First-principles data

crystal & space group & system & functional & remark & result \\
\hline
SnIrO4(110) slab & No. 109 & 4.6 Å slab & PBEsol & - & work function 5.86 eV \\
rock-salt ScN(001) slab & - & 4.5 Å slab & PBEsol & - & VBM depth below vacuum 3.37 eV \\
BiSb3SeSTe4 & Cm & - & PBE+D3(BJ) & - & BiSb3Se2Te4–BiSb3S2Te4 mixing energy (P1 endmembers as reference) 3.824 meV/atom \\
delafossite PtCoO2(11-20) slab & - & 5.6 Å slab & PBE+U & - & average DOS within approximately ±0.2 eV of the Fermi level 0.326 states/eV per atom \\
BiSbTe2Se & No. 160 & - & PET-OMat-S+D3(BJ) (machine-learned potential) & - & Hill-averaged shear modulus GH 18.31 GPa; E_VRH 46.99 GPa; elastic stiffness c11 64.92 GPa; elastic stiffness c12 20.10 GPa; elastic stiffness c13 26.44 GPa; elastic stiffness c33 50.20 GPa \\
Hg2As3I(001) slab & No. 15 & 4.2 Å slab & HSE06 & - & calculated Eg^dir 2.163 eV \\
SnSSe & No. 8 & isolated sheet, 1 ML & HSE06 & doubtful & electron affinity 4.98 eV \\
TaNbAsP & Imm2 & - & PBEsol & - & lowest optical phonon frequency at Γ (imaginary shown as negative) 157.9 1/cm \\
thortveitite-type In2Si2O7 & - & - & GLLB-SC & - & calculated Eg^dir 5.287 eV \\
SbBN2 & R3m & - & PBEsol & - & unit-cell parameter a 2.889 Å; cell length c 17.57 Å; volumetric mass density 6.299 g/cm^3; avg. NN distance rNN 1.729 Å; shortest interatomic contact 1.532 Å \\
AgInSe2 & P4/nmm & (100) surface, 7.8 Å film & r2SCAN & - & γ_surf 0.41 J/m² \\
emplectite CuBiS2(010) slab & - & 5.8 Å slab & PET-OMat-S (machine-learned potential) & - & γ_surf 0.34 J/m² \\
Ru4Ge3Si & R3 & Co substituting for Ru (next to 6 Ge, 6 Ru and 1 Si), 1 in 16 & LDA & - & total magnetization of the cell 1.013 μB; maximum local spin moment 0.646 μB \\
β-NiGa & - & Li_Ni defect, substituted fraction x = 1/16 & PBE & - & substitution energy 0.12 eV \\
β-brass (CuZn) & Pm-3m & (110) surface, 12.5 Å film & r²SCAN+D3(BJ) & - & work function 4.70 eV \\
tetragonal BaSnF4 & - & isolated sheet, 1 ML & PET-OMat-S+D3(BJ) (machine-learned potential) & - & cleavage energy 0.29 J/m² \\